compound & space group & system & functional & result \\
\hline
CdHg3SSe2Te & Cm & - & PBEsol & lowest ω_opt(Γ) (< 0 if imaginary) 13.01 cm-1 \\
In3GaSe4 & R3m & - & MACE-MPA-0+D3(BJ) (machine-learned potential) & lowest ω_opt(Γ) (< 0 if imaginary) 17.80 cm-1 \\
CuZr4 & I4/mmm & on the lattice of Zr4Ag & r²SCAN & DOS near E_F (about ±0.2 eV) 0.998 states/eV per atom; ħω_p (directional average) 2.894 eV; c-axis unscreened plasma energy 2.459 eV; direction-averaged resistivity scaling figure of merit (ρ_0λ) 18.80 10⁻¹⁶ Ω m²; ρ_0λ within the basal plane 15.98 10⁻¹⁶ Ω m²; ρ × λ parallel to the c axis 29.02 10⁻¹⁶ Ω m² \\
InZn & C2/m & - & PBEsol & calculated density 7.459 g/cm³; nearest-neighbor distance averaged over all atoms 2.835 Å; lattice parameter a 5.760 Å; lattice constant b 3.336 Å; unit-cell parameter c 4.584 Å; conventional unit cell angle β 114.4 deg \\
B2CdO6Si & R-3 & - & GW (G0W0 from r²SCAN) & calculated minimum direct energy gap 7.109 eV \\
CsRbV2N4 & F-43m & - & vdW-DF3-opt2 & Debye temperature from elastic constants 392.6 K \\
L11 PdPt & - & - & PET-MAD-S 1.6 (machine-learned potential) & formation enthalpy -0.07 eV/atom \\
AuO4Sr2 & I4/mmm & on the lattice of Sr2CuO4 & PBEsol & calculated band-gap energy 0.00 eV \\